First-principles data

| crystal | symmetry | case | method | remark | result |
|---|---|---|---|---|---|
| SnSTe | P3m1, trigonal | - | LAK | - | near-Fermi-level density of states (DOS, window half-width ≈ 0.2 eV) 0.160 states/eV per atom; average electron speed at the Fermi level 2.856 10⁵ m/s |
| Hf2Ir2CoNiAl2 | P-4m2, tetragonal | -2% [100] uniaxial strain | DFT-PBEsol | - | near-Fermi-level density of states (DOS, window half-width ≈ 0.2 eV) 0.528 states/eV per atom; DOS spin polarization near EF 10.17 %; maximum site-projected spin moment 0.918 Bohr magnetons; strain-induced change in total energy 3.642 meV atom⁻¹; longitudinal stress in uniaxial tension (+) or compression (−) -3.502 GPa |
| MoRhNiAg | P4mm, tetragonal | - | optPBE-vdW | - | near-Fermi-level density of states (DOS, window half-width ≈ 0.2 eV) 1.256 states/eV per atom; average electron speed at the Fermi level 2.672 10⁵ m/s |
| LaPd2GeSb | P4/nmm, tetragonal | - | DFT-HSE06 | - | near-Fermi-level density of states (DOS, window half-width ≈ 0.2 eV) 0.336 states/eV per atom |
| Lu2NiIrAl4 | Amm2, orthorhombic | - | DFT-r2SCAN | - | near-Fermi-level density of states (DOS, window half-width ≈ 0.2 eV) 0.475 states/eV per atom |
| CeIrAl4Ga2 | P4/mmm | - | HSE12s | doubtful: a missing or small moment may come from starting with too little spin, or none | near-Fermi-level density of states (DOS, window half-width ≈ 0.2 eV) 0.412 states/eV per atom |
| RuI3 | P63/mcm, hexagonal | strained +1.5% in shear between [0001] and [1-100] | vdW-DF3-opt2 | - | near-Fermi-level density of states (DOS, window half-width ≈ 0.2 eV) 0.980 states/eV per atom |
| PtTe2 | P-3m1 | - | DFT (LDA) | - | near-Fermi-level density of states (DOS, window half-width ≈ 0.2 eV) 0.429 states/eV per atom; average electron speed at the Fermi level 5.671 10⁵ m/s |